Simulation summary

When the I_2 stacking fault on (0001) in GaN (gallium mononitride) [P63mc] (short supercell) is calculated with HSE06 on r²SCAN geometries (remark: the same calculation in r2SCAN missed its lab check on alloys), the fault energy per unit area is 69.3 mJ/m².
When wurtzite Al0.67Sc0.33N with Mg on 8.33% of the cation sites and O on 8.33% of the anion sites (stress-free, one quasi-random Al28Sc16Mg4N44O4 cell, uniform polarization reversal through the layered hexagonal structure) is calculated with r²SCAN+rVV10, the volume per cation site (TS) is 22.32 Å3, the (c/a)_TS is 1.298 and the theoretical E_gap (at the transition state) is 2.29 eV.
When a surface As atom (bonded to 2 Ga and As; level with the surface's top heavy atom; one of 4 alike) of GaAs(100)-(2×2), ending in As dimers with one H each is calculated with r²SCAN ΔSCF on r²SCAN+rVV10 geometries (remark: its lab check passed, but had no case like this), the arsenic 3d5/2 core-electron binding energy shift (ΔCEBE) from the same level in the substrate is 0.10 eV, the initial-state contribution to the As 3d5/2 core-level shift relative to the substrate peak is 0.00 eV and the As 3d5/2 final-state shift vs. the substrate line is 0.10 eV.
We ran ωB97M-V/SMD//B3LYP-D4 on the aqueous cleavage of the Al-O bond of Al(OH)2(H2O)-OAl(OH)2(H2O) (a cluster model of Al2O3) by HBr (3 further explicit waters, etchant at 1 mol/L, its parts already together, direct path with no adduct) (remark: this method missed its lab check; the change with temperature is unreliable; the metal has fewer neighbors than in many solids, so may react far more easily than its film; the metal may hold too few waters; ωB97M-V's barriers on metals are below measured ones; forms with a further bridge, which can be much lower, were left out) and found that its largest free energy barrier at 80 °C measured from the reactants or any preceding minimum is 49.9 kJ mol⁻¹ and its lg(k/s⁻¹) per bond from Eyring theory at 80 °C and c(preassociated etchant) = 1 mol/L is 5.5.